First-principles data

With ωB97M-V/SMD//B3LYP-D4, we obtain for the third transition state in the aqueous cleavage of the B-N bond of B(NH2)2-NHB(NH2)2 (a cluster model of boron nitride) by H3PO4 (3 further explicit waters, etchant at 1 mol/L, associative path; at this point: H transfer) a Wiberg bond order between the central B and the leaving N of 0.70, a partial charge on the central B from IAO population analysis of 0.79 e and a net atomic charge of the leaving N from IAO population analysis of -0.70 e.

With ωB97M-V/SMD//B3LYP-D4, we obtain for the first transition state in the aqueous cleavage of the B-N bond of B(NH2)2-NHB(NH2)2 (a cluster model of boron nitride) by HF (3 further explicit waters, etchant at 1 mol/L, associative path; at this point: B-F forms) a Wiberg bond order between the central B and the leaving N of 1.02, a partial charge on the central B from IAO population analysis of 0.78 e, a net atomic charge of the leaving N from IAO population analysis of -0.84 e and a WBI of the forming B–F bond of 0.24.

With ωB97M-V/SMD//B3LYP-D4, we obtain for the third transition state in the aqueous cleavage of the B-N bond of B(NH2)2-NHB(NH2)2 (a cluster model of boron nitride) by F⁻ (3 further explicit waters, etchant at 1 mol/L, associative path; at this point: B-N breaks) a Wiberg bond order between the central B and the leaving N of 0.23, a partial charge on the central B from IAO population analysis of 0.88 e and a net atomic charge of the leaving N from IAO population analysis of -0.79 e.